Formula, Symmetry, System, Method, Remark, Density of states within about 0.4 eV of the Fermi level [states/eV per atom]
orthorhombic HfCoGe, "Pnma, no. 62", -2.4% (001) biaxial strain, DFT-PBEsol, "doubtful: the average over energy may be far from the value at the Fermi level itself, and can even change the other way", 0.701
orthorhombic Hf2ZrScNb4, "Cmm2, no. 35", ordered Cmm2 structure with 0% unlike-atom pairs, DFT-PBEsol, -, 1.453